Simulation summary

At the r²SCANh level, SrPbPI (space group R3m) shows a theoretical direct gap Eg,dir of 2.245 eV.
According to HSE06, a sheet of H2ZnO2 has a theoretical direct gap Eg,dir of 3.891 eV.
At the HSE06@PBE level, KNaH2S2 (space group Pm) ((001) plane strained biaxially by -1.5%, remaining dimensions unchanged) shows a theoretical direct gap Eg,dir of 3.935 eV.
At the PBE+D3(BJ) level, γ-Zn3P2O8 shows a theoretical direct gap Eg,dir of 3.807 eV.
At the LDA (VWN) level, Mg2PI (space group R3m) (at the lattice parameters of Mg2AsI) shows a theoretical direct gap Eg,dir of 0.870 eV.
According to PBEsol, Ba2InNbO6 (space group P4/mmm) ((001) in-plane biaxial strain of +3%) has a theoretical direct gap Eg,dir of 1.326 eV.
According to LDA, Sn3S4Se2 (space group P3m1) ((0001) plane strained biaxially by +3.6%, remaining dimensions unchanged) has a theoretical direct gap Eg,dir of 0.530 eV.
According to HSE06@PBE, LaSbIn2O6 (space group P-3m1) (under 3 GPa pressure) has a theoretical direct gap Eg,dir of 3.424 eV.